Simulation summary

Within r2SCAN meta-GGA, an O atom (bonded to 1 In and 2 Ga; 2.50 Å from the defect) at an O vacancy holding two H (charge 0; as two H on metals; the missing O was bonded to 1 In, 1 Ga and 1 Zn; nearest metals Zn at 2.1 Å, In at 2.1 Å, Zn at 2.7 Å, Ga at 3.0 Å and Ga at 3.1 Å) in amorphous InGaZnO4 (cooled at 3 K/ps) (remark: such values missed their lab check; a learned potential made the glass) is found to have a quadrupole coupling C_Q of ¹⁷O of 5.52 MHz and a field-gradient asymmetry η of 0.45.